formula & method & d_TS(ad–Mg), shortest, lowest-barrier hop [Å] & adatom height at the transition state of the easiest hop, relative to the clean surface's outermost atom [Å] & unsigned Hirshfeld spin moment of the adatom in the transition state for the easiest hop [μB] \\
\hline
a single Bi adatom on Mg(0001) & r²SCAN+rVV10 & 2.84 & 2.06 & 0.00 \\